Computed values

HgZn<sub>3</sub>STe<sub>3</sub> (space group P3m1, no. 156), V<sub>Zn</sub> (q = 0) (next to 4 Te), 32-atom cell, from the pure elements / r2SCAN (remark: doubtful) / energy of formation 1.78 eV